{"formula": "dmbd adsorbed on Al/Ru-terminated RuAl(110)", "case": "dmbd: 2,3-dimethylbutadiene", "xc": "detailed balance with unit sticking on optB88-vdW//rev-vdW-DF2", "remark": "the same calculation in rev-vdW-DF2 missed its lab check on binding energies", "log10 of the desorption rate constant in s⁻¹ at 200 °C": -4.3, "log10 of the desorption rate constant in s⁻¹ at 300 °C": -0.3, "log10 of the desorption rate constant in s⁻¹ at 400 °C": 2.4}
{"formula": "Ni(PF₃)₄ adsorbed on the Al/Ni termination of NiAl(110)", "xc": "detailed balance with unit sticking on optB88-vdW//rev-vdW-DF2", "remark": "the same calculation in rev-vdW-DF2 missed its lab check on binding energies", "log10 of the desorption rate constant in s⁻¹ at 200 °C": 10.9, "log10 of the desorption rate constant in s⁻¹ at 300 °C": 11.9, "log10 of the desorption rate constant in s⁻¹ at 400 °C": 12.6}